PBE+D3(BJ) predicts that a sheet of SnZnSe2 (space group R3m) (1 layer) has a cleavage energy of 0.36 J/m^2.

PBE+D3(BJ) predicts that a sheet of Ga2SbAs (space group P4mm) (2 layers) has a cleavage energy of 0.72 J/m^2.

r²SCAN+D3(BJ) gives a two-dimensional crystal of monoclinic germanium monoarsenide (2 monolayers) (remark: doubtful) a cleavage energy of 0.39 J/m^2.

MACE-MPA-0+D3(BJ) (machine-learned potential) gives a two-dimensional crystal of monoclinic indium(II) selenide (space group C2/m, No. 12) (2 monolayers) a cleavage energy of 0.49 J/m^2.

PBE+D3(BJ) gives a two-dimensional crystal of Mo3S4Te2 (space group Cm, No. 8) (layer count 1) a cleavage energy of 0.60 J/m^2.

PBE+D3(BJ) predicts that a sheet of HfSSe (space group P3m1) (4 layers) has a cleavage energy of 0.44 J/m^2.

PBE+D3(BJ) gives a sheet of alpha-SnO (space group P4/nmm) (1 layer) a cleavage energy of 0.55 J/m^2.

rVV10 predicts that a two-dimensional crystal of GeGaSbTe4 (space group R3m, No. 160) (layer count 1) has a cleavage energy of 0.51 J/m^2.

PBE+D3(BJ) gives a sheet of Mg2H2O3 (space group P-3m1) (3 layers) a cleavage energy of 0.57 J/m^2.

SevenNet-0+D3(BJ) (machine-learned potential) gives a two-dimensional crystal of 1T-hafnium(IV) selenide (3 monolayers) a cleavage energy of 0.47 J/m^2.

vdW-DF-cx gives a two-dimensional crystal of MoReS4 (space group Cm, No. 8) (2 monolayers) a cleavage energy of 0.47 J/m^2.

PBE+D3(BJ) gives a two-dimensional crystal of Ga3P3H2 (space group R3m, No. 160) (2 monolayers) a cleavage energy of 0.36 J/m^2.